Mn4P6N12S (space group I-43m) / r2SCAN / per-axis rms displacement of Mn atoms from equilibrium at 298 K 0.079 angstrom / per-axis rms displacement of P atoms from equilibrium at 298 K 0.055 angstrom / per-axis rms displacement of N atoms from equilibrium at 298 K 0.071 angstrom / per-axis rms displacement of S atoms from equilibrium at 298 K 0.084 angstrom
NiIr6Ga5 (space group Immm) / r²SCAN+SOC / orbital magnetic moment of nickel with spins along the b axis 0.030 μB / Ni orbital moment for magnetization along the a axis 0.005 μB
Ag3AsSe4 (space group No. 121), holes / HSE06+SOC / S at carrier concentration 1e+18 cm⁻³ and T = 600 K 608 uV/K / S at carrier concentration 1e+19 cm⁻³ and T = 600 K 454 uV/K / S at carrier concentration 1e+20 cm⁻³ and T = 600 K 267 uV/K / S at carrier concentration 1e+21 cm⁻³ and T = 600 K 129 uV/K
Mg2Ir6B (space group No. 225) / r2SCAN / EFG tensor eigenvalue V_zz for Ir -18.6 ×10²¹ V/m² / EFG asymmetry parameter η at the Ir site 0.00 / absolute value of the nuclear quadrupole coupling constant of iridium 366 MHz / highest ν_NQR(Ir) 183 MHz